DFT results

Crystal  System  Functional  Remark  Formation energy with respect to Rh(s) [eV]  Change in adsorption energy relative to the clean surface (positive = weaker binding) [eV]
atomic Rh adsorbed on Rh(111) precovered with 3.0 PF3 per nm²  lateral cell area: 1.01 nm²  optB88-vdW//rev-vdW-DF2  the same calculation in rev-vdW-DF2 missed its lab check on clean surfaces  1.46  -0.01